Calculated properties

At the r2SCAN+D3(BJ)-ATM level, MgCdSnSe₃ (No. 8) shows a volume of 23 Å³/atom.
At the PBEsol level, Ca₃Zn (No. 221) (remark: without LO-TO splitting) shows an ω_max(Γ) of 220 1/cm.
At the PBEsol level, ZnInGaTe₄ (No. 82) shows a theoretical smallest direct gap of 0.619 eV.
At the PBEsol level, CaLa₃Al₈ (No. 156) shows a K_0 of 67 GPa.
At the PET-OMat-S (machine-learned potential) level, MgMnNi₄Au₂N₂ (No. 139) (remark: not the ground state; without LO-TO splitting) shows an ω_max(Γ) of 580 1/cm.
At the PBEsol level, InGa₂P₂As (No. 119) shows an elastic modulus C13 of 53.90 GPa, an elastic modulus C33 of 112.6 GPa, an elastic modulus C44 of 53.46 GPa, a ν (Hill average) of 0.260, an empirical-model Hv of 6.271 GPa and a longitudinal wave velocity of the polycrystalline aggregate of 5.176 km s⁻¹.
According to r2SCAN, wurtzite MgSe (-0.75% uniaxial strain along [11-20]) has an energy relative to the unstrained structure of 0.237 meV per atom and a longitudinal stress in uniaxial tension (+) or compression (−) of -0.372 GPa.
At the GW (G0W0 from r2SCAN) level, HfZrSnS6 (Cm) (+1% biaxial strain in the (001) plane) shows a theoretical smallest direct gap of 2.145 eV.
At the PBEsol level, iridarsenite (IrAs₂) (No. 14) shows a K_0 of 171 GPa.
According to HSE06, Hg₂AgAlTe₄ (No. 121) has a theoretical smallest direct gap of 0.910 eV.
At the rVV10 level, In₂CF₂ (No. 164) shows a formation energy per atom of -0.9 eV atom⁻¹.
According to PBEsol, CdZnSe2 (R3m) (+2% biaxial strain in the (0001) plane, other dimensions held) has an energy relative to the unstrained structure of 6.842 meV per atom and an average of the two in-plane principal stresses (tension taken as positive) of 2.345 GPa.
According to optB86b-vdW, V2MoIr (Fm-3m) has a volume of 14 Å³/atom.
According to PBEsol, ZrCu₅ (No. 191) has a formation energy per atom of -0.1 eV atom⁻¹.
At the PET-OMAD-S (machine-learned potential) level, MgZrPtAg (No. 216) shows a Hill shear modulus of 35.71 GPa, a VRH-averaged elastic modulus E of 97.91 GPa, an elastic modulus C11 of 153.3 GPa, an elastic modulus C12 of 112.7 GPa, an elastic modulus C44 of 52.11 GPa and a ν (Hill average) of 0.371.
At the LDA level, At₂Br (No. 5) shows a wavenumber of the lowest-lying optical phonon at the Brillouin zone centre (negative if imaginary) of 18.02 1/cm.
At the AM05 level, CrSn₄ (No. 229) shows a density of states N(E) averaged over approximately E_F ± 0.2 eV of 0.638 states/eV per atom, a spin polarisation of the electronic states near the Fermi level of 32.50 % and a highest spin moment of any atom of 2.484 μ_B.
According to r2SCAN, LaCoBN (No. 129) (remark: doubtful: two programs disagree under PBEsol) has a lattice parameter c of 7.366 Å.
At the HSE12s level, ZrTaSi (No. 189) shows a density of states N(E) averaged over approximately E_F ± 0.2 eV of 0.814 states/eV per atom.
According to PET-MAD-S 1.6 (machine-learned potential), ZrMo₂Si₆ (No. 21) has a Hill shear modulus of 132.2 GPa, a VRH-averaged elastic modulus E of 315.3 GPa, a ν (Hill average) of 0.192, a longitudinal wave velocity of the polycrystalline aggregate of 7.692 km s⁻¹, a speed of sound (shear waves, polycrystal) of 4.747 km s⁻¹ and an elastic-constant Debye temperature T_D of 643.8 K.
According to LDA, B₂S₃ (No. 36) (remark: doubtful: it includes the strain energy of another functional's geometry) has a formation energy per atom of -0.5 eV atom⁻¹. Measurements on B2S3 (phase not stated) find a formation enthalpy of -57 kcal/mol (298 K).
According to LDA, Ba2Nb2O7 (C2/m) has a m_e* of 0.57 m₀.
According to r2SCAN, Ba₂Au₄ZnGaIn₂ (No. 21) (+1% biaxial strain in the (001) plane) (remark: without LO-TO splitting) has an ω_max(Γ) of 150 1/cm.
At the MACE-MPA-0 (machine-learned potential) level, Co₂NiSi₃P₆ (No. 5) shows a wavenumber of the lowest-lying optical phonon at the Brillouin zone centre (negative if imaginary) of 48.23 1/cm.